Simulation summary

crystal & case & method & remark & C_Q(¹⁷O) [MHz] & quadrupolar asymmetry \\
\hline
amorphous InGaZnO4 (cooled at 270 K/ps) & O atom (bonded to 1 In, 1 Ga and 2 Zn at 1.83 to 2.50 Å), defect-free, quenched sample 7 & DFT-r2SCAN & such values missed their lab check; a learned potential made the glass & -3.54 & 0.16 \\